| crystal | case | method | remark | result |
|---|---|---|---|---|
| CuAl2(001) (θ phase, Al termination) with B on one top-plane Al site | B displaced from the lattice site after relaxation | RPBE on rescaled rev-vdW-DF2 geometries | the same calculation in rev-vdW-DF2 missed its lab check on pure metals | substitution energy (B taken from gaseous BH3 minus 3/2 H2, Al returned to solid Al) 0.46 eV |
| single Ag-for-Co substitution 0.1 Å under the mixed Co–Si termination of CoSi(100) | - | RPBE on rescaled rev-vdW-DF2 geometries | the same calculation in rev-vdW-DF2 missed its lab check on pure metals; the clean slab may be magnetic | substitution energy (Ag taken from solid Ag, Co returned to ferromagnetic solid Co) 0.67 eV |